Calculated properties

Within RPBE, CuSn$_{4}$ (Ccce, No. 68) (+2% biaxial strain in the (001) plane, other dimensions held) is found to have a calculated bandgap energy of 0.0 eV.

In experiments on In2S3 (β, I41/amd), the band gap is 2.1 eV (indirect). In$_{2}$S$_{3}$ (R$\bar{3}$c, No. 167) was studied in HSE06 hybrid DFT, where its calculated bandgap energy equals 1.2 eV.

Within DFT (PBE), GeSi3O8 (C2) (-1% biaxial strain in the (100) plane) is found to have a calculated bandgap energy of 5.0 eV.

Within LDA (VWN), a 2D sheet of Ga$_{2}$SeS is found to have a calculated bandgap energy of 1.8 eV.

HfCoNiSi$_{2}$ (I$\bar{4}$m2, No. 119) (-1.6% biaxial strain in the (001) plane) was studied in DFT (PBEsol), where its calculated bandgap energy equals 0.0 eV.

Within DFT (PBEsol), Zr$_{2}$V$_{3}$Fe (R$\bar{3}$m, No. 166) is found to have a calculated bandgap energy of 0.0 eV.

MnFePtNi (Pmmm, No. 47) (+3% uniaxial strain along [001]) was studied in DFT (PBEsol), where its calculated bandgap energy equals 0.0 eV.

Within HSE06 hybrid DFT, HfZrI8 (P2) is found to have a calculated bandgap energy of 2.6 eV.

Within mBJ, RbAlSiO4 (P63) (on the lattice of KAlSiO4) is found to have a calculated bandgap energy of 7.7 eV.

Within HSE06@PBE, paraelectric hexagonal YGaO$_{3}$ (at 3 GPa) is found to have a calculated bandgap energy of 4.5 eV.

SrAgPO$_{4}$ (Cmcm, No. 63) (on the lattice of CaAgPO4) was studied in DFT (PBEsol), where its calculated bandgap energy equals 1.9 eV.

Within PBE0@PBE, Mg2Pd3O8 (P63mc) (+1.12% shear strain between [1-100] and [0001]) is found to have a calculated bandgap energy of 3.2 eV.

Al2SeS (P-3m1) was studied in DFT-LDA, where its calculated bandgap energy equals 1.1 eV.

Measurements on CuSbSe2 (Pnma) at ambient pressure find a band gap of 1.09 eV. Within LAK, CuSbSe$_{2}$ (R3m, No. 160) (at 2 GPa) is found to have a calculated bandgap energy of 0.0 eV.

Experimentally, unstrained CuGaO2 (phase not stated) has an optical gap of 3.6 eV (direct absorption edge, at F and L points). CuGaO$_{2}$ (Cmc2$_{1}$, No. 36) (+3% biaxial strain in the (010) plane) was studied in rev-vdW-DF2, where its calculated bandgap energy equals 0.0 eV.

Within DFT (PBE), TaMo$_{5}$ (Cmmm, No. 65) (+2% biaxial strain in the (001) plane, other dimensions held) is found to have a calculated bandgap energy of 0.0 eV.